DFT results

With r²SCAN+rVV10, we obtain for the (110) surface of Cs2KCrBr6 [Fm-3m] (15.7 Å film) a magnetic moment of 0.3 μB per atom. With WC, we obtain for Co₁₀CuNi [Cm] a magnetic moment of 1.4 μB per atom. Calculations on the (100) surface of VOF [P41212] (9.2 Å film) with HISS yield a magnetic moment of 0.7 μB per atom. Calculations on a sheet of InCrS3 [Cmc21] (1 layer) with rVV10 yield a magnetic moment of 0.6 μB per atom. Calculations on a (10-10) film of CrIr5 (about 12 Å thick ({11-20} on the underlying hexagonal axes), with Co for the outermost Ir) with DFT (PBEsol) (remark: doubtful) yield a magnetic moment of 0.4 μB per atom. Calculations on ScURe4 [P63mc] with DFT-LDA yield a magnetic moment of 0.2 μB per atom. With r2SCAN meta-GGA, we obtain for a RbGeVCl₆(11-20) slab [P312] (t_film = 9.8 Å) (remark: doubtful: the cell isn't fully relaxed) a magnetic moment of 0.2 μB per atom. Calculations on Pd6MnNiS8 [P2/m] with DFT (PBEsol) yield a magnetic moment of 0.2 μB per atom.